| crystal | method | calculated widest gap near the Fermi level [eV] | calculated gap between filled and empty levels [eV] |
|---|---|---|---|
| β-yttrium disilicate | HSEsol | 6.566 | 6.566 |